## CaSnI4 [#25]
optB86b-vdW results
ρ: 4.50 g/cm^3
energy above the lowest-energy combination of other phases: 56 meV/atom

## LiSr2ReN4 [#82]
PBE results
ρ: 5.67 g/cm^3
energy above the lowest-energy combination of other phases: 151 meV/atom
cohesion energy: 4.91 eV per atom

## BeHCl [#19]
r²SCAN results
ρ: 1.80 g/cm^3
cohesion energy: 3.33 eV per atom

## Mo2IrB2 [#127]
r²SCAN results
ρ: 11.99 g/cm^3
energy above the lowest-energy combination of other phases: 57 meV/atom
cohesion energy: 6.57 eV per atom
total density of states (TDOS) at EF: 0.37 per eV per atom

## LiCaCd [#63]
r²SCAN results
ρ: 3.52 g/cm^3
energy above the lowest-energy combination of other phases: 1 meV/atom
cohesion energy: 1.83 eV per atom
total density of states (TDOS) at EF: 0.54 per eV per atom

## Lu3H2O3I [#160]
r²SCAN+D3 results
ρ: 8.93 g/cm^3
energy above the lowest-energy combination of other phases: 104 meV/atom

## SmVO4 [#88]
r²SCAN results
ρ: 5.91 g/cm^3
energy above the lowest-energy combination of other phases: 21 meV/atom

## LuBeF5 [#62]
r²SCAN results
ρ: 5.31 g/cm^3
energy above the lowest-energy combination of other phases: 28 meV/atom
cohesion energy: 5.77 eV per atom

## BaI2 [#225]
r²SCAN+rVV10 results
ρ: 4.63 g/cm^3
energy above the lowest-energy combination of other phases: 34 meV/atom
cohesion energy: 3.77 eV per atom
experiment: BaI2 (Pnma): cohesive energy = 244.8 kcal/mol, or 3.539 eV per atom (298 K); BaI2 (orthorhombic, Pnma): density = 5.15 g/cm³ (298 K)

## CaNiSi [#62]
r²SCAN+rVV10 results
ρ: 4.19 g/cm^3
energy above the lowest-energy combination of other phases: 74 meV/atom
cohesion energy: 4.50 eV per atom
total density of states (TDOS) at EF: 0.57 per eV per atom

## KCrSe3 [Cmcm]
r²SCAN+rVV10 results
ρ: 4.45 g/cm^3
cohesion energy: 3.42 eV per atom

## Ti2Ag2Al [I4/mmm]
PBEsol results
ρ: 6.96 g/cm^3
total density of states (TDOS) at EF: 0.75 per eV per atom

## Rh2FeGa [#225]
r²SCAN results
ρ: 10.25 g/cm^3
energy above the lowest-energy combination of other phases: -26 meV/atom
cohesion energy: 5.14 eV per atom
total density of states (TDOS) at EF: 0.98 per eV per atom

## La4Sb3 [#220]
r²SCAN results
ρ: 6.65 g/cm^3
energy above the lowest-energy combination of other phases: 8 meV/atom
cohesion energy: 4.67 eV per atom
total density of states (TDOS) at EF: 1.18 per eV per atom

## Ca2TaNbN4 [R-3m]
r²SCAN+rVV10 results
ρ: 7.11 g/cm^3
energy above the lowest-energy combination of other phases: 11 meV/atom
cohesion energy: 6.32 eV per atom
total density of states (TDOS) at EF: 0.36 per eV per atom

## Ba4BiAsO [#107]
r²SCAN+rVV10 results
ρ: 5.74 g/cm^3
energy above the lowest-energy combination of other phases: -5 meV/atom
cohesion energy: 4.25 eV per atom